PBEsol+SOC predicts that rhombohedral HoKS₂ in R3̄m, No. 166 (remark: not the ground state) has a largest spin moment on one atom of 3.638 μB and a largest orbital moment on one atom, in size of 3.838 μB.
PBEsol predicts that orthorhombic Ba₃LaO₈RuZn in Amm2, No. 38 has a largest spin moment on one atom of 1.410 μB and a hole mass (harmonic mean over directions) of 3.288 m_e.
HSE12s gives a Ru dopant on a Nb site (RuNb) in tetragonal KLaNaNbO₅ in P4/nmm, No. 129 (sublattice concentration 1/4) (remark: doubtful: differences from other cells or methods may come from unequal k-meshes, smearings or other settings) a largest spin moment on one atom of 1.696 μB.
M08-SO predicts that a Rh dopant on a Ru site (RhRu) in FeSi-type ruthenium monosilicide (sublattice concentration 1/16) has a largest spin moment on one atom of 0.374 μB.
PBEsol predicts that La2Co2GeSi in P4mm has a largest spin moment on one atom of 0.405 μB.
MS1 gives monoclinic ClCuH₃O₃Zn in P2₁/m, No. 11 a largest spin moment on one atom of 0.703 μB.
r²SCAN+D3(BJ)-ATM predicts that a Re dopant on a Ge site (ReGe) in cubic indium digermanate (In₂Ge₂O₇) in Fd3̄m, No. 227 (sublattice concentration 1/8) (remark: doubtful: differences from other cells or methods may come from unequal k-meshes, smearings or other settings) has a largest spin moment on one atom of 1.643 μB.
PBEsol predicts that cubic CaF₆Mn(001) in Fm3̄m, No. 225 (thickness t = 4.0 Å) has a largest spin moment on one atom of 2.641 μB.